{"compound": "Ni2CoV3Si3", "space_group": "P3m1", "system": "As_Si defect (site 2 of 3), 1 in 12", "method": "GGA-PBEsol", "DOS within ~0.4 eV of EF [states/eV per atom]": 0.862, "degree of spin polarisation around EF [%]": -0.07, "net μ_spin per cell [μB]": 2.494, "largest atomic spin magnetic moment [μB]": 0.525}
{"compound": "InNb15", "space_group": "Pm-3m", "system": "In_Nb^{0} defect (site 3 of 4), 32-atom cell", "method": "HSE", "DOS within ~0.4 eV of EF [states/eV per atom]": 0.857}
{"compound": "TaAlSeS3", "space_group": "C2/m", "method": "r2SCAN+D3(BJ)", "DOS within ~0.4 eV of EF [states/eV per atom]": 0.127}
{"compound": "SnTi3C", "space_group": "Pm-3m", "method": "r²SCAN", "DOS within ~0.4 eV of EF [states/eV per atom]": 1.116, "G_Hill [GPa]": 23.15, "isotropic Young's modulus in the Voigt–Reuss–Hill (VRH) scheme [GPa]": 66.23, "elastic stiffness constant C11 [GPa]": 179.3, "elastic stiffness constant C12 [GPa]": 148.9, "elastic stiffness constant C44 [GPa]": 30.68}
{"compound": "Zn3AuSc4", "space_group": "P4/mmm", "method": "WC", "DOS within ~0.4 eV of EF [states/eV per atom]": 0.822}
{"compound": "WTa2Hf2C5", "space_group": "R-3m", "method": "GGA-PBEsol", "DOS within ~0.4 eV of EF [states/eV per atom]": 0.279}
{"compound": "Cu5Sc", "space_group": "F-43m", "method": "HSE", "DOS within ~0.4 eV of EF [states/eV per atom]": 0.425}
{"compound": "Ba4SrAu5", "space_group": "P4/mmm", "system": "Cd substituting for Au (site 1 of 3), 10% Cd", "method": "rev-vdW-DF2", "DOS within ~0.4 eV of EF [states/eV per atom]": 0.740}
{"compound": "Zr4CN", "space_group": "F222", "method": "r²SCAN", "DOS within ~0.4 eV of EF [states/eV per atom]": 0.510}
{"compound": "Y3MgO", "space_group": "C2/m", "system": "C_O defect, 1 in 7", "method": "r2SCAN-L", "DOS within ~0.4 eV of EF [states/eV per atom]": 0.712}
{"compound": "Al2ZnCu3", "space_group": "Imma", "method": "r2SCAN+rVV10", "DOS within ~0.4 eV of EF [states/eV per atom]": 0.168}
{"compound": "TiNi2Ga", "space_group": "P4/mmm", "system": "neutral Ga-on-Ni antisite, 32-atom cell", "method": "HSE", "DOS within ~0.4 eV of EF [states/eV per atom]": 0.380}
{"compound": "Nb4Ti2CN5", "space_group": "P1", "system": "O_N defect (site 1 of 5), 1 in 15", "method": "GGA-PBEsol", "DOS within ~0.4 eV of EF [states/eV per atom]": 0.419}
{"compound": "Cu4Ni4Ca3", "space_group": "I-42m", "method": "r²SCAN", "DOS within ~0.4 eV of EF [states/eV per atom]": 0.646}
{"compound": "Sc3Cu7Zn2", "space_group": "C2/m", "system": "neutral Cu vacancy (7-fold site), 36-atom cell", "method": "HISS", "DOS within ~0.4 eV of EF [states/eV per atom]": 0.473}
{"compound": "Ru3P2", "space_group": "P-3m1", "system": "Ru_P^{0} defect, 30-atom cell", "method": "HSEsol", "DOS within ~0.4 eV of EF [states/eV per atom]": 0.392}
{"compound": "L12-ordered PtFe3", "system": "Bi_Pt defect, 1 in 8", "method": "HISS", "remark": "doubtful: the cells may be in different spin or electronic states, so their differences needn't come from the stated change", "DOS within ~0.4 eV of EF [states/eV per atom]": 0.217, "degree of spin polarisation around EF [%]": -8.79, "net μ_spin per cell [μB]": 77.16, "largest atomic spin magnetic moment [μB]": 3.322}
{"compound": "body-centered cubic Ta", "system": "Y_Ta defect, 6.25% Y", "method": "r2SCAN+SOC", "DOS within ~0.4 eV of EF [states/eV per atom]": 1.302}
{"compound": "Ga5NAs4", "space_group": "Imm2", "system": "neutral As vacancy (site 2 of 2), 30-atom cell", "method": "r²SCAN", "DOS within ~0.4 eV of EF [states/eV per atom]": 0.109}
{"compound": "Nb3Si5C8", "space_group": "P3m1", "system": "Sb_Si defect (site 5 of 5), 20% Sb", "method": "r²SCAN", "DOS within ~0.4 eV of EF [states/eV per atom]": 0.284}
{"compound": "Al3In2PdY3", "space_group": "P31m", "system": "Pd_Y^{0} defect, 27-atom cell", "method": "r2SCAN+rVV10", "DOS within ~0.4 eV of EF [states/eV per atom]": 0.391}
{"compound": "Hf4S5Te3", "space_group": "Pm", "method": "rVV10", "DOS within ~0.4 eV of EF [states/eV per atom]": 0.153}
{"compound": "Pd6YCa", "space_group": "P4/mmm", "system": "Sr_Ca defect, 1 in 4", "method": "HSE", "DOS within ~0.4 eV of EF [states/eV per atom]": 0.336}
{"compound": "Pd3As", "space_group": "P1", "system": "Si_As defect, 1 in 8", "method": "DFT-LDA", "DOS within ~0.4 eV of EF [states/eV per atom]": 0.455}
{"compound": "CaRu2As2", "space_group": "I4/mmm", "system": "Sb substituting for As, 1 in 10", "method": "mBEEF", "DOS within ~0.4 eV of EF [states/eV per atom]": 0.327}
{"compound": "InPt2Ba5", "space_group": "Fmmm", "system": "Zn_In defect, 1 in 4", "method": "optB88-vdW", "DOS within ~0.4 eV of EF [states/eV per atom]": 0.754}
{"compound": "Ga2AlLa3Ca6N3", "space_group": "C2/m", "method": "GGA-PBEsol", "DOS within ~0.4 eV of EF [states/eV per atom]": 0.799, "ΔH_mix relative to Ca2LaAlN (P4/mmm) and Ca2LaGaN (P4/mmm) [meV per atom]": 0.345}
{"compound": "Ag3As2O8", "space_group": "P-1", "method": "PBEsol+D3(BJ)", "DOS within ~0.4 eV of EF [states/eV per atom]": 0.334}
{"compound": "GaCoZr2", "space_group": "P21/m", "method": "rMS-RPBEl", "DOS within ~0.4 eV of EF [states/eV per atom]": 0.819}
{"compound": "WNbSi2C4", "space_group": "P3m1", "method": "optB88-vdW", "DOS within ~0.4 eV of EF [states/eV per atom]": 0.375}
{"compound": "Al2GaCu8", "space_group": "P-1", "system": "Au_Cu defect (site 3 of 4), 1 in 24", "method": "HSE", "DOS within ~0.4 eV of EF [states/eV per atom]": 0.211}
{"compound": "ScAsTe", "space_group": "P4/nmm", "system": "Sc_i^{0} defect, 24-atom cell", "method": "optB88-vdW", "DOS within ~0.4 eV of EF [states/eV per atom]": 0.185}